PBE+D3(BJ) gives 1T-HfS2 (P-3m1) (+2.4% biaxial strain in the (0001) plane) a static relative permittivity of 31. Experimentally, unstrained HfS2 (CdI2 type, P-3m1) has a static permittivity of 23.1 (in the basal plane, 298 K, infrared reflectance).